Simulation summary

compound & system & method & remark & A_iso(²⁹Si) [MHz] & b(²⁹Si) (A∥ = a + 2b) [MHz] \\
\hline
4H-SiC & F interstitial paired with a vanadium atom occupying a Si lattice site, 4H polytype, charge -1, spin 1/2, on the hexagonal site of Si, about Cs symmetry, nucleus: Si with 4 C at 1.84 to 1.89 Å, 3.11 Å from the atom with the most spin, mean of 2 alike & HSE06 & a mean over unlike nuclei or directions; the isotropic part lacks core polarization & -16.8 & -1.00 \\